Calculated properties

When Pb3Bi2Se2S4 (R-3m, #166) is calculated with r2SCAN+rVV10, the me* (∥ ab) is 0.18 m_e and the me* along c is 0.57 m_e.
When CsPuSbO6 (Imma) is calculated with r2SCAN, the electron m* (∥ b) is 1.6 m_e, the effective electron mass in the a direction is 1.7 m_e and the me* along c is 1.8 m_e.
When C20H17N3O3 (P1, #1) is calculated with r2SCAN+rVV10, the effective electron mass at 9° to the [11−1] direction is 5.5 m_e and the effective electron mass at 6° to the [011] direction is 31 m_e.
We ran r2SCAN+U on Na3CoGa3O8 (R-3m) and found that its me* (∥ ab) is 0.96 m_e and its me* along c is 2.2 m_e.
We ran r2SCAN+rVV10 on CsNaRuBr6 (C2) and found that its effective electron mass in the a direction is 16 m_e.
When CsAsCl6 (C2/c, #15) is calculated with r2SCAN+rVV10, the effective mass of electrons normal to the (100) plane is 1.2 m_e, the electron m* (∥ b) is 2.9 m_e and the me* along c is 3.7 m_e.
We ran r2SCAN on NaBiF6 (R-3, #148) and found that its me* (∥ ab) is 1.4 m_e and its me* along c is 1.3 m_e.
When NaGdTe4 (P4/nbm, #125) is calculated with r2SCAN+rVV10, the me* (∥ ab) is 0.51 m_e and the me* along c is 15 m_e.
We ran r2SCAN+rVV10 on RbSrPS4 (P21/m, #11) and found that its electron m* (∥ b) is 0.60 m_e, its effective electron mass at 13° to the c direction is 0.92 m_e and its me* (13° from a*) is 1.2 m_e.
We ran r2SCAN+rVV10 on Ba6TeS5 (C2/m) and found that its effective electron mass at 9° to the [10−1] direction is 0.43 m_e, its effective electron mass at 9° to the [101] direction is 0.44 m_e and its electron m* (∥ b) is 0.45 m_e.
When Sb6O5F8 (P1) is calculated with r2SCAN+rVV10, the conduction-band effective mass at 2° from the a axis is 0.95 m_e, the effective electron mass at 8° to the c direction is 4.7 m_e and the electron effective mass at 6° from the normal to the ac plane is 16 m_e.
We ran r2SCAN+rVV10 on GeH4 (P212121, #19) and found that its effective electron mass in the a direction is 0.42 m_e, its electron m* (∥ b) is 0.53 m_e and its me* along c is 0.65 m_e.
We ran r2SCAN on Yb(HF)(BF4)2F (P21/m, #11) and found that its electron m* (∥ b) is 23 m_e.
When Li4PoO4 (Cmcm, #63) is calculated with r2SCAN, the me* along c is 0.58 m_e, the effective electron mass in the a direction is 2.4 m_e and the electron m* (∥ b) is 2.5 m_e.
We ran r2SCAN+rVV10 on 2H-MoTe2 and found that its me* (∥ ab) is 0.57 m_e and its me* along c is 0.54 m_e.
When BaSn2S3 (P21/m, #11) is calculated with r2SCAN+rVV10, the effective electron mass in the a direction is 0.21 m_e, the electron m* (∥ b) is 2.5 m_e and the electron effective mass perpendicular to the ab plane is 9.7 m_e.